Calculated properties

transition state of the gas-phase ligand exchange WH2Cp2 + AlCl3 → WH2CpCl + AlCpCl2, singlet path, step 1 of 2
functional: ωB97X-D3(BJ)
unsigned imaginary frequency νi: 190 cm^-1
total Hirshfeld charge of the reactant 1 fragment: 0.38 e

transition state of the gas-phase oxidative addition Rh(hfac)(CO) + NH3 → RhH(hfac)(NH2)(CO), singlet path; hfac: hexafluoroacetylacetonate
functional: ωB97X-D3(BJ)
unsigned imaginary frequency νi: 891 cm^-1
total Hirshfeld charge of the reactant 1 fragment: 0.08 e

the transition state of the gas-phase oxidative addition Rh(acac) + NH3 → RhH(acac)(NH2), triplet path; acac: acetylacetonate
functional: ωB97X-D3(BJ)
unsigned imaginary frequency νi: 1144 cm^-1
total Hirshfeld charge of the reactant 1 fragment: 0.02 e
net spin population (α − β) on the first reactant moiety: 1.75

transition state of the gas-phase protolysis IrCp(CO)2 + HCl → IrCl(CO)2 + CpH, singlet path
functional: ωB97X-D3(BJ)
unsigned imaginary frequency νi: 1290 cm^-1
total Hirshfeld charge of the reactant 1 fragment: 0.40 e

transition state of the gas-phase ligand exchange Mo(N(CH3)2)4 + BH3 → MoH(N(CH3)2)3 + BH2N(CH3)2, singlet path, step 2 of 2
functional: ωB97X-D3(BJ)
unsigned imaginary frequency νi: 58 cm^-1
total Hirshfeld charge of the reactant 1 fragment: 0.22 e

first-order saddle point on the gas-phase addition pathway from MoO₂Cl₂ + SiH₄ to MoO(SiH₃)(OH)Cl₂, singlet path
functional: ωB97X-D3(BJ)
unsigned imaginary frequency νi: 1498 cm^-1
r_Mo–H (extra reactant–reactant bond): 1.85 Å
MBO of the extra Mo–H bond between the two reactants: 0.25
total Hirshfeld charge of the reactant 1 fragment: -0.12 e

transition state of the gas-phase oxidative addition CuCp + Si2H6 → Cu(SiH3)2Cp, singlet path
functional: ωB97X-D3(BJ)
unsigned imaginary frequency νi: 251 cm^-1
r_Cu–H (extra reactant–reactant bond): 1.94 Å
MBO of the extra Cu–H bond between the two reactants: 0.19
total Hirshfeld charge of the reactant 1 fragment: 0.03 e

the transition state of the gas-phase ligand exchange Ni(CH2CHCH2)Cp + AlH3 → NiHCp + AlH2(CH2CHCH2), triplet path, step 1 of 2
functional: ωB97X-D3(BJ)
unsigned imaginary frequency νi: 80 cm^-1
r_Ni–Al (extra reactant–reactant bond): 2.74 Å
MBO of the extra Ni–Al bond between the two reactants: 0.25
total Hirshfeld charge of the reactant 1 fragment: 0.20 e
net spin population (α − β) on the first reactant moiety: 1.91

transition state of the gas-phase reaction HfCpCl3 + Si(OH)2(OSiH3)2 → Hf(OSi(OH)(OSiH3)2)CpCl2 + HCl, singlet path; second reactant: a molecular model of a geminal silanol; surface modeled: silica
functional: ωB97X-D3(BJ)
unsigned imaginary frequency νi: 261 cm^-1
total Hirshfeld charge of the reactant 1 fragment: 0.15 e

the transition state of the gas-phase reaction H2O + Si(CH3)(OSiH3)3 → CH4 + Si(OH)(OSiH3)3, singlet path; second reactant: a molecular model of a methyl; surface modeled: a low-k organosilicate
functional: ωB97X-D3(BJ)
unsigned imaginary frequency νi: 1227 cm^-1
r_H–Si (extra reactant–reactant bond): 1.80 Å
MBO of the extra H–Si bond between the two reactants: 0.17
total Hirshfeld charge of the reactant 1 fragment: 0.04 e

transition state of the gas-phase ligand exchange Mo((CH3)3CN)2(N(CH3)2)2 + Si2H6 → MoH((CH3)3CN)2(N(CH3)2) + CH3N(CH3)SiH2SiH3, singlet path
functional: ωB97X-D3(BJ)
unsigned imaginary frequency νi: 57 cm^-1
r_Mo–Si (extra reactant–reactant bond): 2.85 Å
MBO of the extra Mo–Si bond between the two reactants: 0.22
total Hirshfeld charge of the reactant 1 fragment: 0.24 e

activated complex of the gas-phase reaction between SiCl(CH₃)₃ and SiF(OH)(OSiH₃)₂ yielding Si(CH₃)₃(OSiF(OSiH₃)₂) and HCl, singlet path; second reactant: a molecular model of a silanol beside a fluoride; surface modeled: silica
functional: ωB97X-D3(BJ)
unsigned imaginary frequency νi: 149 cm^-1
total Hirshfeld charge of the reactant 1 fragment: -0.13 e

transition state of the gas-phase abstraction reaction between CoCl₂ and SiH₃ to give CoCl and SiH₃Cl, triplet path
functional: ωB97X-D3(BJ)
unsigned imaginary frequency νi: 126 cm^-1
r_Co–Si (extra reactant–reactant bond): 2.40 Å
MBO of the extra Co–Si bond between the two reactants: 0.59
total Hirshfeld charge of the reactant 1 fragment: -0.15 e
net spin population (α − β) on the first reactant moiety: 2.12

the transition state of the gas-phase reaction Ru(C2H5)Cp(CO)2 + cyclo[CH2SiH2CH2SiH2] → Ru(CH2SiH2CH2SiH2CH2CH3)Cp(CO)2, singlet path, step 2 of 2; second reactant: a molecular model of a carbosilane ring of two Si; surface modeled: a low-k organosilicate
functional: ωB97X-D3(BJ)
unsigned imaginary frequency νi: 107 cm^-1
total Hirshfeld charge of the reactant 1 fragment: 0.18 e

transition state of the gas-phase oxygen transfer CrO2Cl2 + CO → CrOCl2 + CO2, singlet path
functional: ωB97X-D3(BJ)
remark: spin-contaminated
unsigned imaginary frequency νi: 650 cm^-1
total Hirshfeld charge of the reactant 1 fragment: -0.12 e
magnitude of the net spin population on the first reactant's atoms: 0.33

the transition state of the gas-phase abstraction SiHCl3 + Cl → SiCl3 + HCl, doublet path
functional: ωB97X-D3(BJ)
unsigned imaginary frequency νi: 230 cm^-1
total Hirshfeld charge of the reactant 1 fragment: -0.02 e
net spin population (α − β) on the first reactant moiety: 0.04

transition state of the gas-phase abstraction reaction between SiH₂Cl₂ and CH₃ to give SiH₂Cl and CH₃Cl, doublet path
functional: ωB97X-D3(BJ)
unsigned imaginary frequency νi: 442 cm^-1
total Hirshfeld charge of the reactant 1 fragment: -0.07 e
net spin population (α − β) on the first reactant moiety: 0.67

the transition state of the gas-phase silylation MoHCp(CO)3 + SiH4 → Mo(SiH3)Cp(CO)3 + H2, singlet path
functional: ωB97X-D3(BJ)
unsigned imaginary frequency νi: 661 cm^-1
r_Mo–H (extra reactant–reactant bond): 1.72 Å
MBO of the extra Mo–H bond between the two reactants: 0.50
total Hirshfeld charge of the reactant 1 fragment: 0.08 e

the transition state of the gas-phase reaction SiCl(CH3)3 + Si(NH2)4 → Si(CH3)3(NH2) + SiCl(NH2)3, singlet path, step 2 of 2; second reactant: a molecular model of an amino group; surface modeled: silicon nitride
functional: ωB97X-D3(BJ)
unsigned imaginary frequency νi: 107 cm^-1
total Hirshfeld charge of the reactant 1 fragment: -0.05 e

transition state of the gas-phase reaction MoH2Cp2 + SiH3NHSiH3 → MoH(N(SiH3)2)Cp2 + H2, singlet path; second reactant: a molecular model of an imide bridge; surface modeled: silicon nitride
functional: ωB97X-D3(BJ)
unsigned imaginary frequency νi: 642 cm^-1
r_Mo–H (extra reactant–reactant bond): 2.36 Å
MBO of the extra Mo–H bond between the two reactants: 0.18
total Hirshfeld charge of the reactant 1 fragment: 0.66 e

transition state of the gas-phase protolysis Ir(MeCp)(chd) + CH3OH → Ir(CH3O)(chd) + MeCpH, singlet path; MeCpH: 1-methylcyclopentadiene, chd: 1,3-cyclohexadiene
functional: ωB97X-D3(BJ)
unsigned imaginary frequency νi: 1254 cm^-1
total Hirshfeld charge of the reactant 1 fragment: -0.01 e

first-order saddle point on the gas-phase protolysis pathway from SiH₃N(CH₃)₂ + HCOOH to SiH₃OCHO + HN(CH₃)₂, singlet path
functional: ωB97X-D3(BJ)
unsigned imaginary frequency νi: 724 cm^-1
total Hirshfeld charge of the reactant 1 fragment: 0.23 e

transition state of the gas-phase oxidative addition Ir(acac) + H2O → IrH(acac)(OH), singlet path; acac: acetylacetonate
functional: ωB97X-D3(BJ)
unsigned imaginary frequency νi: 1169 cm^-1
total Hirshfeld charge of the reactant 1 fragment: 0.09 e

the transition state of the gas-phase oxidative addition MoCl4 + NH3 → MoH(NH2)Cl4, singlet path
functional: ωB97X-D3(BJ)
unsigned imaginary frequency νi: 1098 cm^-1
total Hirshfeld charge of the reactant 1 fragment: -0.06 e

the transition state of the gas-phase protolysis WH2Cp2 + HI → WHCp2I + H2, singlet path
functional: ωB97X-D3(BJ)
unsigned imaginary frequency νi: 617 cm^-1
r_W–H (extra reactant–reactant bond): 2.45 Å
MBO of the extra W–H bond between the two reactants: 0.17
total Hirshfeld charge of the reactant 1 fragment: 0.55 e

transition state for the gas-phase silylation reaction AlH(CH₃)₂ + Si₂Cl₆ → AlH(SiCl₃)(CH₃) + SiCl₃CH₃, singlet path
functional: ωB97X-D3(BJ)
unsigned imaginary frequency νi: 86 cm^-1
r_Al–Cl (extra reactant–reactant bond): 2.38 Å
MBO of the extra Al–Cl bond between the two reactants: 0.51
r_Al–Si (extra reactant–reactant bond): 2.92 Å
MBO of the extra Al–Si bond between the two reactants: 0.15
total Hirshfeld charge of the reactant 1 fragment: 0.11 e

transition state for the gas-phase silylation reaction CuCl + SiH₂Cl₂ → Cu(SiHCl₂) + HCl, singlet path
functional: ωB97X-D3(BJ)
unsigned imaginary frequency νi: 954 cm^-1
r_Cu–H (extra reactant–reactant bond): 1.46 Å
MBO of the extra Cu–H bond between the two reactants: 0.58
total Hirshfeld charge of the reactant 1 fragment: 0.15 e

transition state of the gas-phase oxidative addition RhCp + H2O → RhHCp(OH), triplet path
functional: ωB97X-D3(BJ)
unsigned imaginary frequency νi: 1104 cm^-1
total Hirshfeld charge of the reactant 1 fragment: 0.15 e
net spin population (α − β) on the first reactant moiety: 1.76

the transition state of the gas-phase oxygen transfer WO3 + CO → WO2 + CO2, singlet path, step 1 of 2
functional: ωB97X-D3(BJ)
unsigned imaginary frequency νi: 370 cm^-1
r_W–C (extra reactant–reactant bond): 2.08 Å
MBO of the extra W–C bond between the two reactants: 0.83
total Hirshfeld charge of the reactant 1 fragment: -0.06 e

transition state of the gas-phase abstraction Ni(tmeda)Cl2 + CH3 → Ni(CH3N(CH2)CH2CH2N(CH3)CH3)Cl2 + CH4, doublet path; tmeda: tetramethylethylenediamine
functional: ωB97X-D3(BJ)
remark: spin-contaminated
unsigned imaginary frequency νi: 1520 cm^-1
r_Ni–C (extra reactant–reactant bond): 2.10 Å
MBO of the extra Ni–C bond between the two reactants: 0.61
total Hirshfeld charge of the reactant 1 fragment: -0.06 e
net spin population (α − β) on the first reactant moiety: 1.24

TS of the ligand exchange RhCl₃(g) + BH₃(g) → RhHCl₂(g) + BH₂Cl(g), triplet path
functional: ωB97X-D3(BJ)
unsigned imaginary frequency νi: 160 cm^-1
r_Rh–B (extra reactant–reactant bond): 2.53 Å
MBO of the extra Rh–B bond between the two reactants: 0.22
total Hirshfeld charge of the reactant 1 fragment: 0.16 e
net spin population (α − β) on the first reactant moiety: 1.81

transition state for the gas-phase silylation reaction NbF₅ + SiHCl₃ → Nb(SiCl₃)F₄ + HF, singlet path
functional: ωB97X-D3(BJ)
unsigned imaginary frequency νi: 655 cm^-1
r_Nb–H (extra reactant–reactant bond): 2.13 Å
MBO of the extra Nb–H bond between the two reactants: 0.13
r_Nb–Cl (extra reactant–reactant bond): 2.78 Å
MBO of the extra Nb–Cl bond between the two reactants: 0.35
total Hirshfeld charge of the reactant 1 fragment: -0.11 e